C5H8NO3PS (space group P2_1/c, No. 14) was studied in PBEsol+D3 (remark: doubtful), where its directionally averaged hole effective mass (harmonic mean) equals 5.451 m_e.
Hg9Mg2S6Te6Zn (space group Cm, No. 8) was studied in PET-OMAD-S (machine-learned potential), where its bulk modulus K equals 46 GPa.
Within vdW-DF3-opt2, P (space group R-3m) (started as C2/m) is found to have a DOS within ~0.2 eV of EF of 0.151 states/eV per atom, a ⟨vF⟩ of 6.070 10⁵ m/s and a structural energy difference relative to the R-3m form of 0.00 meV atom⁻¹.
cesium oxide (Cs2O) (space group R-3m, No. 166) was studied in hybrid DFT (HSE06), where its volume equals 37.7 A^3/atom.